Calculated properties

- Mn5B3 [Fmmm], neutral B vacancy (9-fold site), 32-atom cell: DFT-PBEsol (remark: doubtful: it relaxed to a cell whose proportions differ from the given one's by over 8%) density of states within about 0.4 eV of the Fermi level 0.926 states/eV per atom, spin polarisation near the Fermi level 37.70 %, net spin moment of the cell 24.16 μB, largest spin moment on one atom 1.354 μB
- triclinic La₃Au₃Zn₈ [P1̄]: DFT-PBEsol density of states within about 0.4 eV of the Fermi level 0.520 states/eV per atom